| crystal | space group | method | result |
|---|---|---|---|
| KTl₂OsCl₈ | No. 10 | r2SCAN+rVV10 | electron mass (along [101]) 2.2 m_e; electron mass (at 15° from [10−1]) 17 m_e; electron mass (along b) 30 m_e |
| Li₃Sm₂DyTe₆ | No. 12 | r2SCAN+rVV10 | electron mass (along a) 0.36 m_e; electron mass (along b) 0.36 m_e; electron mass (normal to the ab plane) 0.46 m_e |
| Li₃CrO₄ (lithium chromate(V)) | No. 7 | r2SCAN+U | electron mass (at 12° from the normal to the bc plane) 5.7 m_e; electron mass (at 12° from c) 7.4 m_e |
| Ba₃NdInS₆ | No. 167 | r2SCAN+rVV10 | electron mass (in the ab plane) 0.82 m_e; electron mass (along c) 0.38 m_e |
| RaCa₂Y₆O₁₂ | No. 174 | r2SCAN meta-GGA | electron mass (in the ab plane) 2.4 m_e; electron mass (along c) 0.23 m_e |
| Rb₃NaMn₂Cl₈ | No. 164 | r2SCAN+U+rVV10 | electron mass (in the ab plane) 0.60 m_e; electron mass (along c) 0.57 m_e |
| GdHSe | No. 187 | r2SCAN meta-GGA | electron mass (in the ab plane) 0.36 m_e; electron mass (along c) 0.80 m_e |
| BaPtF₆ (barium hexafluoridoplatinate(IV)) | No. 148 | r2SCAN meta-GGA | electron mass (in the ab plane) 4.9 m_e; electron mass (along c) 3.3 m_e |
| NaCoPaO₄ | No. 74 | r2SCAN+U | electron mass (along b) 4.1 m_e; electron mass (along a) 31 m_e |
| TiGeSe₃ | No. 62 | r2SCAN+rVV10 | electron mass (along b) 0.29 m_e; electron mass (along a) 2.4 m_e; electron mass (along c) 6.9 m_e |
| Co₂F₅ | No. 9 | r2SCAN+U | electron mass (along b) 48 m_e |
| TeSe₂ | No. 1 | r2SCAN+rVV10 | electron mass (at 21° from the normal to the ac plane) 0.15 m_e; electron mass (at 16° from [01−1]) 0.21 m_e; electron mass (at 8° from the normal to the bc plane) 0.33 m_e |
| InAl2CrSe6 | C2/c | r2SCAN meta-GGA | electron mass (at 5° from the normal to the ab plane) 4.6 m_e; electron mass (at 5° from a) 8.0 m_e; electron mass (along b) 11 m_e |
| Ag2CO3 | C2/c | r2SCAN meta-GGA | electron mass (along b) 0.34 m_e; electron mass (at 12° from a) 0.53 m_e; electron mass (at 12° from the normal to the ab plane) 1.1 m_e |
| MnTc₂O₈ | No. 12 | r2SCAN+rVV10 | electron mass (along b) 1.2 m_e; electron mass (at 8° from a) 1.5 m_e; electron mass (at 8° from the normal to the ab plane) 4.0 m_e |
| Rb₂Li₂ZrO₄ | No. 12 | r2SCAN meta-GGA | electron mass (along b) 0.55 m_e; electron mass (along c) 0.91 m_e; electron mass (normal to the bc plane) 9.2 m_e |
| Tl₄SmY₃S₈ | No. 166 | r2SCAN+rVV10 | electron mass (in the ab plane) 1.2 m_e; electron mass (along c) 0.68 m_e |
| MnGa₂MoO₆ | No. 15 | r2SCAN+U | electron mass (along c) 2.3 m_e |
| hexagonal antiperovskite Ba₃BiN | - | r2SCAN+rVV10 | electron mass (in the ab plane) 0.34 m_e; electron mass (along c) 1.4 m_e |
| HgCrTeO₆ | No. 15 | r2SCAN meta-GGA | electron mass (along b) 7.4 m_e; electron mass (at 15° from the normal to the bc plane) 14 m_e; electron mass (at 15° from c) 48 m_e |
| Rb₃AuPb₄ | No. 59 | r2SCAN meta-GGA | electron mass (along c) 0.31 m_e; electron mass (along a) 0.54 m_e; electron mass (along b) 0.70 m_e |
| Cs₂KNbBr₆ | No. 12 | r2SCAN+rVV10 | electron mass (along b) 2.7 m_e; electron mass (at 11° from the normal to the bc plane) 3.9 m_e; electron mass (at 11° from c) 8.8 m_e |
| KTlBa₂F₈ | No. 10 | r2SCAN meta-GGA | electron mass (at 9° from a) 0.85 m_e; electron mass (at 9° from the normal to the ab plane) 1.1 m_e; electron mass (along b) 2.7 m_e |
| PmScNpO₆ | No. 163 | r2SCAN meta-GGA | electron mass (in the ab plane) 17 m_e; electron mass (along c) 29 m_e |
| Cs₅CuPoO₂ | No. 123 | r2SCAN+rVV10 | electron mass (in the ab plane) 0.75 m_e; electron mass (along c) 0.39 m_e |
| LiCuGa2Se4 | I-42m | r2SCAN meta-GGA | electron mass (in the ab plane) 0.16 m_e; electron mass (along c) 0.19 m_e |
| In₂NpO₆ | No. 136 | r2SCAN meta-GGA | electron mass (in the ab plane) 2.5 m_e; electron mass (along c) 4.2 m_e |
| NaFeS₂ | No. 12 | r2SCAN+rVV10 | electron mass (along b) 2.8 m_e; electron mass (at 22° from [10−1]) 8.0 m_e; electron mass (at 17° from [101]) 16 m_e |
| KFeInH₆ | No. 149 | r2SCAN meta-GGA | electron mass (in the ab plane) 1.3 m_e; electron mass (along c) 1.1 m_e |
| V₃Sb(PO₄)₆ | No. 1 | r2SCAN meta-GGA | electron mass (at 7° from [01−1]) 12 m_e; electron mass (at 11° from the normal to the bc plane) 42 m_e |
| Li5Cu3O6 | P1 | r2SCAN meta-GGA | electron mass (at 8° from [1−11]) 0.65 m_e; electron mass (at 19° from [1−1−1]) 5.1 m_e; electron mass (at 20° from [11−1]) 13 m_e |
| KNa2VBr6 | R3 | r2SCAN+U+rVV10 | electron mass (in the ab plane) 7.8 m_e; electron mass (along c) 7.4 m_e |